Simulation summary

Task: estimate the MS2 result for TiSiO4 in Fmmm.
Answer: calculated smallest direct gap 3.882 eV